- tetragonal ScNbCu (space group P4/nmm): r2SCAN meta-GGA NN Sc–Cu separation 2.69 Å, closest Nb–Nb contact distance 2.71 Å
- rhombohedral Ba2Pd6AlP (space group R-3m): r2SCAN meta-GGA NN Pd–P separation 2.37 Å, NN Pd–Al separation 2.52 Å, NN Ba–Pd separation 3.33 Å
- tetragonal MgTaVO6 (space group P42nm): r2SCAN meta-GGA NN V–O separation 1.85 Å, NN Ta–O separation 1.94 Å, NN Mg–O separation 2.05 Å
- tetragonal Cs10Te4S (space group I4/m): r2SCAN+rVV10 NN Cs–S separation 3.58 Å, NN Cs–Te separation 3.80 Å
- orthorhombic NiIr2Se5 (space group Cmcm): r2SCAN+rVV10 NN Ni–Se separation 2.23 Å, NN Ir–Se separation 2.50 Å
- tetragonal YHfPd2 (space group P4/mmm): r2SCAN meta-GGA NN Hf–Pd separation 2.80 Å, NN Y–Pd separation 3.14 Å
- orthorhombic KSnAsS5 (space group Pbam): r2SCAN+rVV10 closest S–S contact distance 2.03 Å, NN As–S separation 2.23 Å, NN Sn–S separation 2.50 Å, NN K–S separation 3.13 Å
- tetragonal Y2FeNi3Ge4 (space group P-4m2): r2SCAN meta-GGA NN Ni–Ge separation 2.35 Å, NN Fe–Ge separation 2.42 Å, NN Y–Ge separation 3.08 Å
- monoclinic CaTiW(PO4)3 (space group Cc): r2SCAN+U NN P–O separation 1.51 Å, NN Ti–O separation 1.98 Å, NN W–O separation 1.98 Å, NN Ca–O separation 2.35 Å
- monoclinic Cs4GaBr7 (space group C2): r2SCAN+rVV10 NN Ga–Br separation 2.33 Å, NN Cs–Br separation 3.44 Å
- Ce3Ni6Si2 (space group Im-3m): r2SCAN meta-GGA NN Ni–Si separation 2.44 Å, NN Ce–Ni separation 2.79 Å
- triclinic C17H17NO2S (space group P-1): r2SCAN+rVV10 NN C–H separation 1.08 Å, closest C–C contact distance 1.36 Å, NN C–N separation 1.42 Å, NN O–S separation 1.43 Å
- cubic NbNi4Pd (space group F-43m): r2SCAN meta-GGA closest Ni–Ni contact distance 2.34 Å, NN Nb–Ni separation 2.75 Å, NN Ni–Pd separation 2.75 Å
- orthorhombic Sc9S2 (space group Cmc21): r2SCAN meta-GGA NN Sc–S separation 2.68 Å, closest Sc–Sc contact distance 2.99 Å
- BaP15 (space group P-1): r2SCAN+rVV10 closest P–P contact distance 2.16 Å, NN Ba–P separation 3.23 Å
- Li5Cu(PO4)2 (space group Pm): r2SCAN meta-GGA NN P–O separation 1.54 Å, NN Li–O separation 1.89 Å, NN Cu–O separation 2.02 Å
- orthorhombic Ba3Ag9Au2 (space group Immm): r2SCAN meta-GGA closest Ag–Ag contact distance 2.82 Å, NN Ag–Au separation 2.84 Å, NN Ba–Ag separation 3.27 Å
- hexagonal VIrGa (space group P-62m): r2SCAN meta-GGA NN Ir–Ga separation 2.54 Å, NN V–Ir separation 2.63 Å
- rhombohedral CsIrCl6 (space group R-3m): r2SCAN+rVV10 NN Ir–Cl separation 2.30 Å, NN Cs–Cl separation 3.73 Å
- Mg3Ag2Bi (space group P4/mmm): r2SCAN meta-GGA NN Mg–Ag separation 2.86 Å, NN Mg–Bi separation 3.35 Å
- tetragonal CaGa2Sn (space group P4/mmm): r2SCAN meta-GGA NN Ca–Ga separation 3.14 Å, NN Ga–Sn separation 3.14 Å
- rhombohedral La5Y3Te8 (space group R-3m): r2SCAN+rVV10 NN Y–Te separation 3.10 Å, NN La–Te separation 3.17 Å
- BaSrZn10 (space group Pmmm): r2SCAN meta-GGA closest Zn–Zn contact distance 2.62 Å, NN Sr–Zn separation 3.16 Å, NN Ba–Zn separation 3.25 Å
- La2ScRh4As3 (space group P-4m2): r2SCAN meta-GGA NN Rh–As separation 2.47 Å, NN Sc–Rh separation 2.64 Å, NN La–As separation 3.15 Å
- orthorhombic SrF3 (space group Cmcm): r2SCAN meta-GGA closest F–F contact distance 1.99 Å, NN Sr–F separation 2.40 Å
- trigonal Ti3TeSe6 (space group P-3m1): r2SCAN+rVV10 NN Ti–Se separation 2.54 Å, closest Te–Te contact distance 3.49 Å
- rhombohedral BaCaMg2In4 (space group R-3m): r2SCAN meta-GGA NN Mg–In separation 2.95 Å, NN Ca–In separation 3.25 Å, NN Ba–In separation 3.64 Å
- orthorhombic Co2IrPt3 (space group Cmmm): r2SCAN meta-GGA NN Co–Pt separation 2.64 Å, closest Ir–Ir contact distance 2.69 Å, NN Co–Ir separation 2.70 Å
- Eu4B4O11F2 (space group C2/c): r2SCAN meta-GGA NN B–O separation 1.36 Å, NN Eu–O separation 2.32 Å, NN Eu–F separation 2.44 Å
- tetragonal AlVAsO6 (space group P42nm): r2SCAN+U NN As–O separation 1.83 Å, NN Al–O separation 1.88 Å, NN V–O separation 1.91 Å
- trigonal Cs3SrNi2F9 (space group P-3m1): r2SCAN+U NN Ni–F separation 2.01 Å, NN Sr–F separation 2.40 Å, NN Cs–F separation 3.03 Å
- rhombohedral Na3Co3MnO8 (space group R-3m): r2SCAN+U NN Mn–O separation 1.91 Å, NN Co–O separation 1.93 Å, NN Na–O separation 2.34 Å